Simulation summary

1. V2Mn3Al (space group P4/mmm): vdW-DF-C09 (remark: doubtful) DOS near E<sub>F</sub> (about ±0.2 eV) 0.817 states/eV per atom, spin polarization near E<sub>F</sub> -44.48 %, largest atomic spin magnetic moment 1.919 Bohr magnetons
2. L12 PtNi3 (space group Pm-3m), +3% uniaxial strain along [110]: optB86b-vdW DOS near E<sub>F</sub> (about ±0.2 eV) 1.649 states/eV per atom, Fermi velocity averaged over the Fermi surface 2.475 10⁵ m/s, spin polarization near E<sub>F</sub> -60.17 %, largest atomic spin magnetic moment 0.688 Bohr magnetons
3. α-molybdenum diboride (space group P6/mmm, No. 191): r2SCAN+D3(BJ) DOS near E<sub>F</sub> (about ±0.2 eV) 0.467 states/eV per atom, Fermi velocity averaged over the Fermi surface 6.805 10⁵ m/s
4. In<sub>4</sub>Co (space group Ibam, No. 72): DFT (PBEsol) (remark: doubtful) DOS near E<sub>F</sub> (about ±0.2 eV) 0.479 states/eV per atom
5. CoAlF6 (space group R-3), on the lattice of IrAlF6: DFT (r2SCAN) DOS near E<sub>F</sub> (about ±0.2 eV) 0.644 states/eV per atom, spin polarization near E<sub>F</sub> -100 %, largest atomic spin magnetic moment 3.259 Bohr magnetons
6. Sc<sub>6</sub>GeC (space group P2/m, No. 10): DFT (PBEsol) (remark: doubtful: the average over energy may be far from the value at the Fermi level itself, and can even change the other way) DOS near E<sub>F</sub> (about ±0.2 eV) 1.251 states/eV per atom
7. Co<sub>4</sub>CuSn<sub>5</sub> (space group P4/mmm, No. 123): PBEsol+SOC DOS near E<sub>F</sub> (about ±0.2 eV) 0.765 states/eV per atom, largest atomic spin magnetic moment 0.645 Bohr magnetons, largest orbital moment magnitude on any atom 0.044 Bohr magnetons
8. NiAgPd<sub>2</sub>In<sub>2</sub> (space group P3m1, No. 156): DFT (r2SCAN) DOS near E<sub>F</sub> (about ±0.2 eV) 0.420 states/eV per atom
9. Hf<sub>2</sub>ZrSe<sub>4</sub>Te<sub>2</sub> (space group P-3m1, No. 164), (0001) biaxial strain, ε = +1.5%: SCAN+rVV10 DOS near E<sub>F</sub> (about ±0.2 eV) 0.099 states/eV per atom, strain energy 3.474 meV atom⁻¹, mean in-plane stress (negative in compression) 1.466 GPa
10. B19 WIr: BEEF-vdW DOS near E<sub>F</sub> (about ±0.2 eV) 0.654 states/eV per atom, Fermi velocity averaged over the Fermi surface 5.256 10⁵ m/s
11. stannous selenide (space group I4/mmm, No. 139): DFT (PBEsol) DOS near E<sub>F</sub> (about ±0.2 eV) 0.129 states/eV per atom
12. TiMo7 (space group Cmmm), -3% biaxial strain in the (100) plane: TPSS DOS near E<sub>F</sub> (about ±0.2 eV) 0.693 states/eV per atom